First-principles data

Q: What does r²SCAN+rVV10 give for the reaction O-H* + Ru(EtCp)2 → O-Ru(EtCp)* + EtCpH (Ru(EtCp)2 = bis(ethylcyclopentadienyl)ruthenium) at a full inhibitor layer of pyridine (bound by pyridine + H* → C5H6N*; 1.4 per nm²) on a-TiO2 with an OH site density of 4.1 sites/nm² (surface cell area 1.46 nm²) (remark: one patch of a glass that a learned potential made; the reference layer relaxed to a lower form)?
A: The reacting H–C bond distance at the saddle point is 1.36 Å, the reacting Ru–O bond distance at the saddle point is 2.09 Å, the reacting O–H bond distance at the saddle point is 1.26 Å, the d(Ru–C)_TS, shortest of 5 reacting pairs is 2.16 Å and the reacting Ru-C distance at the transition state, longest of 5 is 3.08 Å.

Q: What does r²SCAN+rVV10 give for the reaction [C4H10O3Si]H* + Ru(EtCp)2 → [C4H10O3Si]Ru(EtCp)* + EtCpH (Ru(EtCp)2 = bis(ethylcyclopentadienyl)ruthenium) at a full inhibitor layer of butyltrihydroxysilane (bound by Si(nBu)(OH)3 + NH2* → SiC4H11O3* + NH3; 3.4 per nm²), less one molecule per cell, on amorphous Si3N4 with 4.3 NH2 and 4.3 NH per nm² (1.16 nm² cell) (remark: one patch of a glass that a learned potential made; the reference layer relaxed to a lower form; the slab has a lower form)?
A: The reacting H–C bond distance at the saddle point is 1.32 Å, the reacting Ru–O bond distance at the saddle point is 2.18 Å, the reacting O–H bond distance at the saddle point is 1.28 Å, the d(Ru–C)_TS, shortest of 5 reacting pairs is 2.27 Å and the reacting Ru-C distance at the transition state, longest of 5 is 3.07 Å.

Q: What does r²SCAN+rVV10 give for the reaction O-H* + Ru(EtCp)2 → O-Ru(EtCp)* + EtCpH (Ru(EtCp)2 = bis(ethylcyclopentadienyl)ruthenium) at a full inhibitor layer of dichlorodimethylsilane (bound by SiMe2Cl2 + H* → SiC2H6Cl* + HCl; 2.8 per nm²) on a-SiO2 with an OH site density of 4.1 sites/nm² (surface cell area 1.45 nm²) (remark: one patch of a glass that a learned potential made; the slab has a lower form)?
A: The reacting H–C bond distance at the saddle point is 1.14 Å, the reacting Ru–O bond distance at the saddle point is 2.81 Å, the reacting O–H bond distance at the saddle point is 1.75 Å, the d(Ru–C)_TS, shortest of 5 reacting pairs is 2.19 Å and the reacting Ru-C distance at the transition state, longest of 5 is 2.43 Å.

Task: estimate the r²SCAN+rVV10 result for the reaction O-H* + Ru(EtCp)2 → O-Ru(EtCp)* + EtCpH (Ru(EtCp)2 = bis(ethylcyclopentadienyl)ruthenium) at a full inhibitor layer of bis(dimethylamino)dimethylsilane (bound by SiMe2(NMe2)2 + H* → SiC4H12N* + C2H7N; 2.3 per nm²), less one molecule per cell, on hydroxylated (-111) surface of monoclinic ZrO2, with 4.5 bridging OH groups per nm² (surface cell area 1.33 nm²).
Answer: reacting H–C bond distance at the saddle point 1.37 Å, reacting Ru–O bond distance at the saddle point 2.26 Å, reacting O–H bond distance at the saddle point 1.25 Å, d(Ru–C)_TS, shortest of 5 reacting pairs 2.20 Å and reacting Ru-C distance at the transition state, longest of 5 2.79 Å